Calculated properties

Sc10In3Te3 (10-10) surface (space group P-62m)
functional: r2SCAN+rVV10
WF: 4.20 eV

MgZrPt6 (space group P4/mmm)
functional: r²SCAN
V/N: 15.7 A^3/atom

NdCo4Sn6 (space group I-42m)
functional: r2SCAN+rVV10
degree of elongation of the equilibrium particle shape: 1.1
Wulff shape flatness: 1
proportion of the equilibrium particle surface occupied by the dominant facet type: 22 %
average surface energy of the equilibrium crystal shape: 1.26 J/m2
energy of formation of a 5 nm nanocrystal: 0.007 eV/atom
sphericity (Wulff construction): 0.97

BeNi7Al16O32 (space group Cm)
functional: r2SCAN+U
net magnetization: 0.04 μB per atom

ScAu2 (space group I4/mmm)
functional: r2SCAN+rVV10, from the elastic constants
polycrystalline P-wave velocity V_P: 3.97 km s⁻¹
S-wave velocity V_S of the polycrystalline aggregate: 2.01 km s⁻¹
Debye characteristic temperature from elastic data: 252 K

Mo2Ge2C (space group P63/mmc)
functional: r²SCAN
formation energy per atom: -0.01 eV/atom

Dy2Fe12Al5 (space group R3m)
functional: r²SCAN
remark: 4f moments left out
highest magnetic moment on any atom: 2.77 μ_B
magnetization: 1.24 T
Fermi-level spin polarization magnitude: 29 %
energy advantage of parallel spin alignment over the best alternative arrangement: 56 meV per magnetic atom

MgZr3N4 (100) surface (space group I4/mmm)
functional: r²SCAN
surface energy γ: 1.54 J/m2

CsCu2In9 (space group P6/mmm)
functional: r2SCAN+rVV10
V/N: 25.5 A^3/atom

BaRhAs (space group P213)
functional: r²SCAN
formation energy per atom: -1.03 eV/atom

LiNbO3-type magnesium titanate (01-15) surface
functional: r²SCAN
surface energy γ: 1.66 J/m2

Ti2VO4 (120) surface (space group Fdd2), on: cation
functional: r2SCAN+U
E_ads(CO) on a metal or metalloid ion: -1.73 eV
E_ads(H2O) on a metal or metalloid ion: -1.22 eV
E_ads(CO) − E_ads(H2O) on a metal or metalloid ion: -0.52 eV

defect chalcopyrite zinc aluminum selenide
functional: r2SCANh
net magnetization: 0.00 μB per atom

CuBeGaSe3 (010) surface (space group Cm)
functional: the study of adsorption in HSE06 (starting from r2SCAN's structures)
remark: at this coverage
E_ad of H using HSE06: 0.86 eV

Tb2Pt6Ga (space group C2/m)
functional: r²SCAN
remark: 4f moments left out
net magnetization: 0.00 μB per atom

In2SeS (space group R3m)
functional: optB86b-vdW
D_calc: 5.03 g/cm³
decomposition energy ΔE_d (compound minus competing phases): 15 meV atom⁻¹

LaScIr (space group P4/nmm)
functional: r2SCAN+rVV10
net magnetization: 0.00 μB per atom

ThAl4C4 (130) surface (space group I4/m)
functional: r²SCAN
remark: on (130), next to C and Th
r²SCAN co-adsorption energy of adjacent H2 fragments: -0.87 eV

Pd15P2 (space group R-3)
functional: r2SCAN+rVV10
formation energy per atom: -0.27 eV/atom

AcBi3S6 (space group P21/m)
functional: r²SCAN
V/N: 27.3 A^3/atom

LaZrTa3O11 (space group C2)
functional: G0W0 with spin-orbit coupling
computed band gap E_g: 5.28 eV

YCu2 (space group Imma)
functional: r²SCAN
net magnetization: 0.00 μB per atom

TiCuGe (013) surface (space group Pnma)
functional: r²SCAN
surface energy γ: 1.74 J/m2

Zr30Nb6C36N (space group Cm), treated as non-magnetic
functional: r²SCAN
formation energy per atom: -0.92 eV/atom

TiS2 (titanium disulfide) (space group R-3m)
functional: r2SCAN+rVV10
computed minimum direct band gap: 0.60 eV

orthorhombic lutetium tungstate
functional: r²SCAN
net magnetization: 0.00 μB per atom

HfTeSe4 (space group P2/m)
functional: the study of doping limits (r2SCAN+rVV10, against HSE06's band edges)
p-type doping limit above the VBM: -0.22 eV

BaAg2Te2 (space group Pnma)
functional: r2SCAN+rVV10
V/N: 29.7 A^3/atom

RaGe4O9 (space group P321)
functional: r²SCAN
B_0: 98 GPa

Mg2GeO4 (space group Pnma)
functional: r²SCAN
D_calc: 4.05 g/cm³
decomposition energy ΔE_d (compound minus competing phases): 22 meV atom⁻¹
crystal binding energy relative to isolated atoms: 5.20 eV/atom
experiment: density 4.02 g/cm³ (orthorhombic)

TiMnGe (space group P-62m)
functional: r²SCAN
net magnetization: 0.86 μB per atom

PdZrF6 (01-12) surface (space group R-3)
functional: r2SCAN+rVV10
EA (semi-local DFT): 5.80 eV
semilocal ionization energy: 8.33 eV